When rock-salt sodium hydride is calculated with DFT (PBEsol), the calculated direct band gap is 4.516 eV.